Formula  Space group  Method  Result
C$_{13}$H$_{16}$N$_{4}$O$_{3}$  P-1, #2  r2SCAN+rVV10  second-order elastic constant C$_{44}$ 10.6 GPa; second-order elastic constant C$_{55}$ 8.0 GPa; second-order elastic constant C$_{66}$ 10.6 GPa; second-order elastic constant C$_{14}$ -0.3 GPa; second-order elastic constant C$_{15}$ -1.1 GPa; second-order elastic constant C$_{16}$ 5.2 GPa
Cu2O  P21/m  r²SCAN  solar absorptance α$_{s}$ (opaque) 69 %; visible light transmittance of a 10 nm film 51 %; spectral width of the hyperbolic regime 0.00 eV; average imaginary part of the interband relative permittivity (800–2500 nm) 4.6
In15SnBi4  P4/mmm  r2SCAN+rVV10  V$_{zz}$ at the Sn nucleus -3.37 ×10²¹ V/m²; EFG asymmetry (Sn) 0.00
TiAl$_{2}$MnO$_{6}$  R3, #146  r2SCAN+U  n(O 2p) per atom summed over filled states 5.1; DOS-weighted average of E − E$_{VBM}$ over occupied O 2p states -3.90 eV